SiO2 (No. 92), α-cristobalite structure, in tension along [001], other stresses relaxed; r²SCAN (remark: past the first instability in r2SCAN); d(Si–O) of the most stretched bond at tensile strain ε = 45%: 1.710 Å; d(Si–O) of the most stretched bond at tensile strain ε = 47.5%: 1.723 Å; d(Si–O) of the most stretched bond at tensile strain ε = 50%: 1.736 Å; d(Si–O) of the most stretched bond at tensile strain ε = 51.2%: 1.757 Å